r2SCAN+U gives Ba2Cu3CmO6 (P4/mmm, no. 123) a highest spin moment in any atom-centred sphere of 6.49 μ_B.